Computed values

[hybrid DFT (HSE06)] Si-I, interstitial Cr atom, charge +1, spin 5/2, about Td symmetry, nucleus: Si with 4 Si at 2.33 to 2.42 Å and 1 Cr at 2.47 Å, 2.47 Å from the atom with the most spin, mean of 4 alike (remark: the isotropic part lacks core polarization): eigenvalue of A(²⁹Si) closest to zero = 7.44 MHz, ²⁹Si hyperfine parameter A2 (principal values ordered by magnitude) = 7.44 MHz, largest-magnitude principal value of the ²⁹Si hyperfine tensor = 9.52 MHz